Task: estimate the r2SCAN+rVV10 result for cubic CdTe(111)A on hexagonal MoS2(0001), coincidence cell 2.
Answer: interface dipole Δ 0.0509 eV

Task: estimate the r2SCAN+rVV10 result for Fm-3m MgO(100) on Fd-3m Ge(100).
Answer: interface dipole Δ -0.234 eV